Computed values

vdW-DF-cx predicts that a neutral Mn antisite on the Tl site in MnCdTl2F6 in Fm-3m (30-atom cell) has a net μ_spin per cell of 19 Bohr magnetons and a largest atomic spin magnetic moment of 4.556 Bohr magnetons.
PBEsol predicts that a neutral vacant O site (site 3 of 4) in W2FeLiO8 in C2/c (48-atom cell) (remark: not the ground state) has a net μ_spin per cell of 18 Bohr magnetons and a largest atomic spin magnetic moment of 3.644 Bohr magnetons.
PBEsol predicts that a neutral vacant Sn site in SnGa2MgO6 in P-3m1 (40-atom cell) (remark: doubtful: the moment doesn't fit the electron count, so bands are partly filled on this k-mesh) has a net μ_spin per cell of 3.107 Bohr magnetons and a largest atomic spin magnetic moment of 0.432 Bohr magnetons.
PBEsol gives Ti substituting for Mn in Li2MnF5 in C2/c (1 in 4) (remark: doubtful: the moment doesn't fit the electron count, so bands are partly filled on this k-mesh) a net μ_spin per cell of 4.595 Bohr magnetons and a largest atomic spin magnetic moment of 3.489 Bohr magnetons.
PBEsol+SOC gives Mn replacing W in WCaO4 in C2/c (1 in 4) a net μ_spin per cell of 0.999 Bohr magnetons, a largest atomic spin magnetic moment of 0.786 Bohr magnetons and a magnitude of the largest atomic orbital magnetic moment of 0.001 Bohr magnetons.
TASK predicts that Al substituting for Sn (next to 3 S and 3 Se) in Hf2Sn2S5Se3 in P3m1 (1 in 6) (remark: doubtful) has a net μ_spin per cell of 0.106 Bohr magnetons and a largest atomic spin magnetic moment of 0.025 Bohr magnetons.
LDA gives a neutral vacant S site (site 1 of 8) in Sn3TiS8 in P3m1 (48-atom cell) (remark: doubtful: the moment doesn't fit the electron count, so bands are partly filled on this k-mesh) a net μ_spin per cell of 1.736 Bohr magnetons and a largest atomic spin magnetic moment of 0.452 Bohr magnetons.
PBEsol+SOC predicts that a neutral vacant Ba site in In2BaO4 in Fd-3m (28-atom cell) has a net μ_spin per cell of 1.996 Bohr magnetons, a largest atomic spin magnetic moment of 0.392 Bohr magnetons and a magnitude of the largest atomic orbital magnetic moment of 0.003 Bohr magnetons.
r2SCAN predicts that Al replacing Si in SnCdSiO5 in C2/c (1 in 4) has a net μ_spin per cell of 1 Bohr magnetons and a largest atomic spin magnetic moment of 0.238 Bohr magnetons.
PBEsol+D3 predicts that neutral H at an interstitial site in rock-salt SrS in Fm-3m (32-atom cell) has a net μ_spin per cell of 1 Bohr magnetons and a largest atomic spin magnetic moment of 0.318 Bohr magnetons.
LDA gives a neutral Bi antisite on the Ag site in BiAgSBr2 in Cmcm (30-atom cell) (remark: doubtful) a net μ_spin per cell of 0.402 Bohr magnetons and a largest atomic spin magnetic moment of 0.191 Bohr magnetons.
PBEsol predicts that Li replacing Mg (site 1 of 5) in ordered Mg0.625Zn0.375O in P3m1 (1 in 15) (remark: doubtful: the moment doesn't fit the electron count, so bands are partly filled on this k-mesh) has a net μ_spin per cell of 0.837 Bohr magnetons and a largest atomic spin magnetic moment of 0.072 Bohr magnetons.
DD-r²SCANH gives a neutral native Cl interstitial in FeCsCl4 in Pnma (24-atom cell) a net μ_spin per cell of 19 Bohr magnetons and a largest atomic spin magnetic moment of 4.186 Bohr magnetons.
PBEsol predicts that W replacing Pt in L10 MnPt (1 in 16) has a net μ_spin per cell of 0.000 Bohr magnetons.
PBEsol+SOC predicts that a neutral S antisite on the Pd site in Pd2US4 in C2/c (28-atom cell) (remark: doubtful: the moment doesn't fit the electron count, so bands are partly filled on this k-mesh) has a net μ_spin per cell of 6.407 Bohr magnetons, a largest atomic spin magnetic moment of 1.485 Bohr magnetons and a magnitude of the largest atomic orbital magnetic moment of 2.230 Bohr magnetons.
PBEsol gives Co substituting for Bi in tetragonal zircon BiVO4 in I41/amd (25% Co) a net μ_spin per cell of 4 Bohr magnetons and a largest atomic spin magnetic moment of 2.690 Bohr magnetons.
HSE06+D3(BJ) gives Cd replacing Ga (site 2 of 4) in 4H-GaSe (4.17% Cd) (remark: doubtful) a net μ_spin per cell of 0.500 Bohr magnetons and a largest atomic spin magnetic moment of 0.085 Bohr magnetons.
r2SCAN gives Cl replacing As in chalcopyrite ZnGeAs2 in I-42d (1 in 16) a net μ_spin per cell of 1.926 Bohr magnetons and a largest atomic spin magnetic moment of 0.245 Bohr magnetons.
mTASK gives Re replacing Ta in double perovskite TaAlSr2O6 (1 in 4) a net μ_spin per cell of 2.01 Bohr magnetons and a largest atomic spin magnetic moment of 1.798 Bohr magnetons.
r2SCAN predicts that Pt substituting for V in Zn3V2O8 in Cmce (1 in 4) has a net μ_spin per cell of 1 Bohr magnetons and a largest atomic spin magnetic moment of 0.340 Bohr magnetons.
r2SCAN predicts that a neutral vacant Mg site (next to 3 S and 1 Se) in ordered Mg0.4Zn0.6S0.8Se0.2 in Cm (30-atom cell) (remark: doubtful: the moment doesn't fit the electron count, so bands are partly filled on this k-mesh) has a net μ_spin per cell of 1.667 Bohr magnetons and a largest atomic spin magnetic moment of 0.438 Bohr magnetons.
PBEsol gives a neutral vacant Ga site (site 2 of 3) in Al3Ga3InP7 in R3m (42-atom cell) (remark: doubtful: it relaxed to a cell whose proportions differ from the given one's by over 8%) a net μ_spin per cell of 0.165 Bohr magnetons and a largest atomic spin magnetic moment of 0.024 Bohr magnetons.
r²SCAN+D3(BJ) predicts that Cl replacing O in VOF2 in P21/c (1 in 8) has a net μ_spin per cell of 9 Bohr magnetons and a largest atomic spin magnetic moment of 1.451 Bohr magnetons.
PBEsol gives S replacing Cl in a sheet of Sn2MnO2Cl2 (1 in 10) (remark: not the ground state) a net μ_spin per cell of 24 Bohr magnetons and a largest atomic spin magnetic moment of 4.107 Bohr magnetons.
vdW-DF gives neutral O at an interstitial site in BiRb3F6 in R3 (30-atom cell) a net μ_spin per cell of 2 Bohr magnetons and a largest atomic spin magnetic moment of 1.190 Bohr magnetons.
vdW-DF-C09 gives Mn replacing Nb in VNbO5 in Pnma (1 in 4) a net μ_spin per cell of 2 Bohr magnetons and a largest atomic spin magnetic moment of 2.002 Bohr magnetons.
PBEsol gives In substituting for Ni in FePt2Ni in P4/mmm (1 in 8) (remark: doubtful) a net μ_spin per cell of 36.19 Bohr magnetons.
r²SCAN+D3(BJ)-ATM predicts that Al replacing Zn in ordered Cs0.5Rb1.5ZnSn in Pm (1 in 8) has a net μ_spin per cell of 1 Bohr magnetons and a largest atomic spin magnetic moment of 0.119 Bohr magnetons.
PBEsol gives Mn replacing Ga (next to 4 N) in Ga3N2As in P63mc (1 in 24) (remark: doubtful: the moment doesn't fit the electron count, so bands are partly filled on this k-mesh) a net μ_spin per cell of 5.101 Bohr magnetons and a largest atomic spin magnetic moment of 3.905 Bohr magnetons.
PBEsol predicts that Ge replacing Bi in Bi6TeO12 in R-3 (16.7% Ge) has a net μ_spin per cell of 1 Bohr magnetons and a largest atomic spin magnetic moment of 0.160 Bohr magnetons.
PBEsol predicts that B replacing Ge (site 2 of 2) in SiGe2N4 in P21/m (1 in 8) (remark: doubtful: the cell isn't fully relaxed) has a net μ_spin per cell of 0.677 Bohr magnetons and a largest atomic spin magnetic moment of 0.172 Bohr magnetons.
optPBE-vdW predicts that a neutral vacant S site in FeCsS2O8 in P-3 (36-atom cell) (remark: not the ground state) has a net μ_spin per cell of 13 Bohr magnetons and a largest atomic spin magnetic moment of 3.998 Bohr magnetons.